Calculated properties

TaLaN2O [No. 57], neutral Ta vacancy (V_Ta), 40 atoms per supercell, pure elements as reference by HSE06 (remark: doubtful: it includes the strain energy of another functional's geometry) -> E_f 14.8 eV
Ga3VNb4 (101) surface [No. 140], slab thickness = 8.9 Å by r2SCAN+SOC -> DOS within ~0.2 eV of EF 0.881 states/eV per atom
IrV2Ti2 (110) surface [No. 139], slab thickness = 8.6 Å by PET-OMAD-S (machine-learned potential) -> γ_surf 2.3 J/m²
Ti2Si3C5 [No. 8] by PET-OMat-S (machine-learned potential) -> heat of formation -0.1 eV per atom
titanium difluoride [No. 225] by r2SCAN -> net magnetic moment μ 0.7 μB/atom
Ni6Sc2Si, (0001) surface slab, ~11 Å thick, indexed on the ordered crystal's axes, outermost Ni replaced by Fe by HISS (remark: doubtful) -> work function Φ 4.6 eV
Y3CBi [P4/mbm], (100) surface, 10.3 Å film by r2SCAN -> work function Φ 2.8 eV
rubidium hydrogen sulfide (11-20) surface [No. 160], slab thickness = 10.3 Å by PBEsol (remark: doubtful: this method may have relaxed the cell to another structure than the given one) -> γ_surf 0.2 J/m²
Pt3Co [No. 221], Co-site Be (Be_Co), 1-in-8 replacement by PBEsol -> substitution energy -0.9 eV
Al2SiSe [No. 122] by LDA -> me* 0.34 mₑ
PdNiCuIn2 [P3m1], neutral Cu-on-Pd antisite (next to 3 Cu, 5 In and 3 Ni), 30-atom cell by MS0 -> DOS within ~0.4 eV of EF 0.487 states/eV per atom
Mn2CrSi (110) surface [No. 123], slab thickness = 5.9 Å by PBEsol (remark: doubtful) -> work function Φ 4.9 eV
C14 Co2Ta, Co-site Sn (Sn_Co) (site 2 of 2), 1-in-24 replacement by HSE06 (remark: doubtful: it includes the strain energy of another functional's geometry) -> substitution energy -0.4 eV
V5InB2 [Immm] by PBEsol -> heat of formation -0.2 eV per atom
ordered Cd0.75Hg0.25S0.75Se0.25 [No. 8] by PBEsol -> hole effective mass (harmonic mean over directions) 0.162 mₑ, Hill shear modulus 16.21 GPa, Young's modulus E in the Hill approximation 44.49 GPa, VRH Poisson's ratio 0.372, polycrystalline longitudinal sound velocity 3.721 km/s
silicon (001) surface [No. 12], slab thickness 12.5 Å, H-passivated by HSE06 -> film thickness t between the outermost non-hydrogen atom centers 10.23 angstrom, minimum pair distance r_min (H atoms omitted) 2.333 angstrom